DFT results

Sc$_4$TbS$_5$ (space group #166) by PBEsol with the coupling to phonons → Sommerfeld coefficient 19.40 mJ/(mol K²)
Nb2CdC (space group R-3m) by PBEsol with the coupling to phonons → Sommerfeld coefficient 6.98 mJ/(mol K²)
Sn$_2$Th (space group #63) by PBEsol with the coupling to phonons → Sommerfeld coefficient 3.47 mJ/(mol K²)
AuAc (space group #221) by PBEsol with the coupling to phonons → Sommerfeld coefficient 4.91 mJ/(mol K²)
Ta3GaB4 (space group P-6m2) by PBEsol with the coupling to phonons → Sommerfeld coefficient 7.94 mJ/(mol K²)
cubic Ti$_3$Sb by PBEsol with the coupling to phonons → Sommerfeld coefficient 44.56 mJ/(mol K²)
PbAuNa$_2$ (space group #216) by PBEsol with the coupling to phonons → Sommerfeld coefficient 4.64 mJ/(mol K²)
ReTi (space group #221) by PBEsol with the coupling to phonons → Sommerfeld coefficient 3.84 mJ/(mol K²)
Cd$_5$AgNa$_2$ (space group #139) by PBEsol with the coupling to phonons → Sommerfeld coefficient 9.51 mJ/(mol K²)
ZnCuSb (space group #216) by PBEsol with the coupling to phonons → Sommerfeld coefficient 2.78 mJ/(mol K²)
Ga$_7$Sr (space group #123) by PBEsol with the coupling to phonons → Sommerfeld coefficient 6.54 mJ/(mol K²)
LaCoC2 (space group Amm2) by PBEsol with the coupling to phonons → Sommerfeld coefficient 4.34 mJ/(mol K²)